First-principles data

Sc2TiMnSi2 (#115), (001) surface plane, d_slab = 7.0 Å by LDA -> density of states within about 0.2 eV of the Fermi level 0.853 states/eV per atom, spin polarisation near the Fermi level 18.29 %, largest spin moment on one atom 2.059 μB
HfPdNiAl (#186), (10-10) surface plane, d_slab = 10.8 Å by GAM -> density of states within about 0.2 eV of the Fermi level 0.636 states/eV per atom
Pt7Ag4 (C2/m), (001) surface, 20.1 Å film by r²SCAN -> density of states within about 0.2 eV of the Fermi level 0.783 states/eV per atom
α-Sr2VO4 (#139), (100) surface plane, d_slab = 7.6 Å by HSE06 -> density of states within about 0.2 eV of the Fermi level 0.054 states/eV per atom, spin polarisation near the Fermi level 100 %, largest spin moment on one atom 1.120 μB
Ca2Pt2In (#15), (100) surface plane, d_slab = 19.3 Å by r2SCAN+SOC -> density of states within about 0.2 eV of the Fermi level 0.419 states/eV per atom
Fe2Co2Ge, thin (0001)-oriented layer, slab thickness of about 12 Å, indexed in the ordered cell, Fe atoms nearest the surface replaced with Ni by LDA -> density of states within about 0.2 eV of the Fermi level 0.989 states/eV per atom, spin polarisation near the Fermi level -42.61 %, largest spin moment on one atom 2.280 μB
BaZnSn2 (#63), (001) surface plane, d_slab = 7.1 Å by HSE06 (remark: doubtful) -> density of states within about 0.2 eV of the Fermi level 0.439 states/eV per atom
Ti4Fe5Al (#123), (110) surface plane, d_slab = 6.2 Å by PBEsol -> density of states within about 0.2 eV of the Fermi level 1.121 states/eV per atom, spin polarisation near the Fermi level -51.18 %, largest spin moment on one atom 1.456 μB
TiFePt2 (#139), (100) surface plane, d_slab = 3.8 Å by WC (remark: doubtful) -> density of states within about 0.2 eV of the Fermi level 1.074 states/eV per atom, spin polarisation near the Fermi level -42.94 %, largest spin moment on one atom 3.041 μB
Ba6Mg2In (#69), (110) surface plane, d_slab = 11.2 Å by vdW-DF3-opt1 -> density of states within about 0.2 eV of the Fermi level 1.139 states/eV per atom
Fe3Co2Ni (#156), (11-20) surface plane, d_slab = 7.3 Å by r²SCAN (remark: not the ground state) -> density of states within about 0.2 eV of the Fermi level 0.692 states/eV per atom, spin polarisation near the Fermi level -59.37 %, largest spin moment on one atom 3.222 μB
Sc5TiIn6 (#71), (001) surface plane, d_slab = 13.3 Å by HSE06 -> density of states within about 0.2 eV of the Fermi level 0.407 states/eV per atom, spin polarisation near the Fermi level 11.18 %, largest spin moment on one atom 1.571 μB
WCr2, (001) film, about 13 Å thick, with Mo for the outermost Cr by PBEsol -> density of states within about 0.2 eV of the Fermi level 0.786 states/eV per atom
C54 TiGe2 (Fddd), (001) surface, 10.9 Å film by r2SCAN+rVV10 -> density of states within about 0.2 eV of the Fermi level 0.664 states/eV per atom
ScPdSi, (11-20) film, about 11 Å thick (on the ordered crystal's own axes) by HSEsol -> density of states within about 0.2 eV of the Fermi level 0.320 states/eV per atom
Ru3NiAl6 (#38), (010) surface plane, d_slab = 8.6 Å by LDA -> density of states within about 0.2 eV of the Fermi level 0.497 states/eV per atom